First-principles data

Hf0.5Zr0.5O2 in the polar orthorhombic Pca2_1 structure with Al replacing 6.25% and Ti replacing 3.12% of the cations, charge-balanced by vacancies on 1.56% of the O sites, cell and ions relaxed to zero stress, single Zr15Hf14Al2TiO63 SQS cell, single-domain state, 1 along the long axis, 3 along P measured from the fluorite phase by r²SCAN+rVV10 (remark: not checked against measurements) => elastic constant C44 73 GPa, elastic constant C55 54 GPa, elastic constant C66 102 GPa
cation–anion codoped Pca2₁ Hf0.5Zr0.5O2 (Sc on 3.12% of cation sites, F on 1.56% of anion sites), cell and ions relaxed to zero stress, single Zr16Hf15ScO63F SQS cell, single-domain state, 1 along the long axis, 3 along P measured from the fluorite phase by PBEsol (remark: not checked against measurements) => elastic constant C44 85 GPa, elastic constant C55 87 GPa, elastic constant C66 125 GPa